compound	space group	method	resistivity times mean free path along worst axis [×10⁻¹⁶ Ω m²]
In6Pd4La	I-42m, #121	r2SCAN	37.7